DFT results

[PBE+D3(BJ)] NbWMo₂S₈ (space group Pm, monoclinic): lattice constant a = 6.954 Å, b-axis length = 3.201 Å, c = 9.450 Å, D_calc = 5.760 g cm⁻³, average nearest-neighbour interatomic distance = 2.404 Å, β (conventional cell) = 96.41 deg
[PBE+D3(BJ)] Td-tungsten diselenide: lattice constant a = 3.289 Å, b-axis length = 5.906 Å, c = 12.62 Å
[PBEsol] rock-salt lanthanum monoxide (space group Fm-3m, cubic), fluorine replacing oxygen, 1 of 16 replaced: lattice constant a = 5.101 Å, average bond length at the dopant site (6 nearest neighbors) = 2.617 Å, relative change in volume per atom = 0.186 %
[LDA] Rb₂PdTe₂ (space group Immm, orthorhombic): lattice constant a = 3.965 Å, b-axis length = 7.834 Å, c = 10.43 Å, D_calc = 5.461 g cm⁻³, average nearest-neighbour interatomic distance = 2.995 Å, separation of the closest pair of atoms = 2.610 Å
[r2SCAN] TiNi3-type ThPd₃: lattice constant a = 5.878 Å, c = 9.898 Å [experiment: a = 5.858, c = 9.814 Å (D0_24 (TiNi3 type), X-ray powder diffraction)]
[PBEsol] In₅GaN₄As₂ (space group P31m, trigonal), silicon replacing arsenic, 1 of 6 replaced: lattice constant a = 6.456 Å, c = 6.048 Å, average bond length at the dopant site (4 nearest neighbors) = 2.497 Å, relative change in volume per atom = -0.303 %
[PBE] CaCo₂As₂ (space group I4/mmm, tetragonal), germanium replacing arsenic, doped with 10% germanium: lattice constant a = 4.021 Å, c = 10.27 Å, average bond length at the dopant site (4 nearest neighbors) = 2.344 Å, relative change in volume per atom = -0.062 %
[PBEsol] fluorite calcium fluoride: lattice constant a = 5.425 Å [experiment: a = 5.463 Å]
[PBEsol] KNa₄CuSb₂ (space group R-3m, rhombohedral), tellurium replacing antimony, 1 of 8 replaced: lattice constant a = 5.296 Å, c = 27.82 Å, avg. dopant–NN distance = 2.460 Å, relative change in volume per atom = 0.903 %
[PBEsol] RhPtO4 (space group Cmmm), Bi substituting for Rh, 1 in 4: lattice constant a = 6.426 Å, b-axis length = 6.493 Å, c = 3.186 Å, average bond length at the dopant site (6 nearest neighbors) = 2.127 Å, relative change in volume per atom = 5.135 %
[PBEsol] Nb₂Ru₃Co₃ (space group P-4m2, tetragonal), gold replacing ruthenium (next to 4 Co, 4 Nb and 4 Ru), doped with 16.7% gold: lattice constant a = 3.778 Å, c = 7.363 Å, average bond length at the dopant site (12 nearest neighbors) = 2.680 Å, relative change in volume per atom = 1.363 %
[rev-vdW-DF2] WMoS₃Se (space group R3m, rhombohedral), arsenic replacing selenium, -1.5% biaxial strain in the (0001) plane (indexed on the ordered cell), 1 in 4: lattice constant a = 3.157 Å, c = 37.70 Å, average bond length at the dopant site (3 nearest neighbors) = 2.574 Å, relative change in volume per atom = -0.292 %